* β-gallia, Si<sub>i</sub> defect, q = +4: DFT-PBEsol (remark: rough, as a distortion around the defect is nearly unstable) stretching force constant between Si and O (the nearest O) 23.1 eV/Å², stretching force constant between Si and O (the 2nd to 4th nearest O) 18.7 eV/Å²